Calculated properties

| Formula | Space group | Functional | Remark | Formation energy [eV/atom] |
|---|---|---|---|---|
| tetragonal LaPd₂P₂ | I4/mmm | LDA | doubtful: it includes the strain energy of another functional's geometry | -1.06 |